Computed values

[r2SCAN+D4] HfNBr [Pmmn]: volumetric mass density = 7.05 g/cm³, decomposition energy ΔE_d (compound minus competing phases) = 11 meV per atom
[r2SCAN] CsNa2Li2Cl5 [Amm2]: mean atomic volume = 25.9 Å³/atom